First-principles data

hydroxylated monoclinic ZrO2(-111), with 4.5 bridging OH per nm², band of the bend of OH bonded to two Zr (the 3rd highest in wavenumber of 4 such; one mode per cell) at the reacting site after the step O-H* + MoO2Cl2 → O-MoO2Cl* + HCl, 1.3 nm² cell / DFT-PBEsol (remark: not checked against measurements; the product may have lower forms) / integrated IR absorption intensity per cell, polarised along the surface normal 6.1 km/mol